Computed values

Crystal	Symmetry	Functional	Maximum absolute local magnetic moment on Co (atomic-sphere integration) [Bohr magnetons]	Maximum absolute local magnetic moment on Cr (atomic-sphere integration) [Bohr magnetons]	Maximum absolute local magnetic moment on Ti (atomic-sphere integration) [Bohr magnetons]
Co2CrTi3(PO4)6	No. 146	HSE	2.70	2.42	0.69